| crystal | system | functional | remark | result |
|---|---|---|---|---|
| As-doped Si₃Ge (P-4m2, 0.694% of Si sites substituted, 2.5×10²⁰ cm⁻³) | ordered alloy, periodic array of neutral dopants, site beside 2 Si and 2 Ge, at the undoped r2SCAN lattice, site symmetry mm2, no spin-orbit coupling | LAK on r²SCAN geometries | the same calculation in HSE06 missed its lab check; another form is close in energy, and other methods may prefer it | optical effective mass along c (undoped host with as many electrons in rigid bands) 0.359 m_e; optical effective mass perpendicular to c (undoped host with as many electrons in rigid bands) 0.515 m_e |
| P6₃mc phase of ZnO with 2.08% of its zinc atoms replaced by tantalum (8.8×10²⁰ cm⁻³) | ordered doping, neutral 3m-symmetry centers, lattice parameters constrained to undoped r2SCAN values, excluding spin-orbit coupling | LAK on r²SCAN geometries | the same calculation in HSE06 missed its lab check | optical effective mass along c (undoped host with as many electrons in rigid bands) 0.427 m_e; optical effective mass perpendicular to c (undoped host with as many electrons in rigid bands) 0.443 m_e |
| P6₃mc phase of ZnO with 2.08% of its zinc atoms replaced by indium (8.8×10²⁰ cm⁻³) | neutral dopants in a periodic supercell, undoped r2SCAN lattice parameters, without SOC | HSE06 on r²SCAN geometries | this method missed its lab check | optical effective mass along c (undoped host with as many electrons in rigid bands) 0.408 m_e; optical effective mass perpendicular to c (undoped host with as many electrons in rigid bands) 0.425 m_e |
| 2H-WS2 (P63/mmc) with P on 1.56% of the S sites (5.7×10²⁰ cm⁻³) | bulk layered crystal, periodic array of neutral dopants, at the undoped r2SCAN+rVV10 lattice, no spin-orbit coupling | HSE06 on r²SCAN+rVV10 geometries | this method missed its lab check | optical effective mass along c (undoped host with as many holes in rigid bands) 0.861 m_e; optical effective mass perpendicular to c (undoped host with as many holes in rigid bands) 0.659 m_e |